DFT results

[r²SCAN] Al (aluminum) (Fm-3m), bound vacancy–hydrogen pair, nearest neighbors of H: 3 Al: d_min(H-Al) = 1.84 Å, off-center displacement of H from the vacancy at the nearest ideal Al site = 1.55 Å